4H-CSi, C–C complex (C_{Si}–C_{Si}), 4H polytype, charge +2, C1 symmetry, atom: the defect's C with the shorter distance to its nearest C, with 4 C as neighbours by r2SCAN meta-GGA (remark: the structure may be metastable in r2SCAN; the structure changed as it relaxed; further local modes may be missing) → largest principal self-force constant with all other atoms frozen 33.4 eV/Å², intermediate principal value of the onsite force-constant tensor Φ_ii (all other atoms clamped) 23.4 eV/Å², on-site force constant along the softest direction (all other atoms fixed) 9.89 eV/Å²
amorphous In-Ga-Zn oxide (In:Ga:Zn = 2:1:1), Ga atom (with a share of the trapped electrons; neighbours O at 1.82, 1.90 and 1.95 Å; nearest metal In at 2.71 Å; 1.67 Å from the defect) at an O vacancy (charge 0; the missing O was bonded to 1 In and 2 Ga; nearest metals In at 1.5 Å, Ga at 1.7 Å, Ga at 2.8 Å, Zn at 3.2 Å and Zn at 3.3 Å) by r2SCAN ΔSCF (remark: not checked against measurements; a learned potential made the glass) → core-electron binding energy shift ΔCEBE of Ga 2p from the Ga mean in the defect-free film -0.32 eV
Si–O bond cleavage in Si(OSiH3)3-OH (SiO2 cluster model) by HF2⁻ and NH4⁺ in aqueous solution, 1 M pre-complexed etchant, +3 explicit H2O, associative route by ωB97M-V/C-PCM//B3LYP-D4 (remark: this method missed its lab check; the change with temperature is unreliable) → common logarithm of the transition-state theory (TST) rate per bond per second with 1 molar pre-associated etchant at 80 °C 2.4
amorphous InGaZnO4 quenched at 3 K/ps, O atom (bonded to 1 In and 2 Ga; 3.15 Å from the defect) at an O vacancy (charge 0; the missing O was bonded to 1 In and 2 Ga; nearest metals Ga at 1.5 Å, Ga at 1.7 Å, In at 2.4 Å, In at 3.2 Å and Ga at 3.6 Å) by r2SCAN meta-GGA (remark: such values missed their lab check; a learned potential made the glass) → ¹⁷O quadrupole coupling C_Q (eQV_zz/h) 6.18 MHz, asymmetry parameter η of the electric field gradient tensor 0.15